{"formula": "Na₂AsPS₄", "sg": "#1", "xc": "DFT-r2SCAN", "lowest Γ-point phonon frequency excluding acoustic modes (imaginary reported as negative) [cm-1]": 62.20, "direction-averaged optical dielectric constant": 4.861, "long-wavelength refractive index n_∞ averaged over polarisation directions": 2.205}
{"formula": "Hf₂PtS₅Se", "sg": "#156", "xc": "rVV10", "lowest Γ-point phonon frequency excluding acoustic modes (imaginary reported as negative) [cm-1]": 21.26}